Calculated properties

* LuOI(001) surface (P4/nmm): r2SCAN+rVV10 surface energy 0.14 J/m2
* Ca2Tl3Bi3(001) surface (Pmmm): r2SCAN+rVV10 surface energy 0.51 J/m2